DFT-LDA gives NiClI [R3m] an energy of formation of -0.5 eV per atom.
r2SCAN meta-GGA predicts that Pt3TeSSe4 [Cm] (remark: doubtful: it includes the strain energy of another functional's geometry) has an energy of formation of -0.4 eV per atom.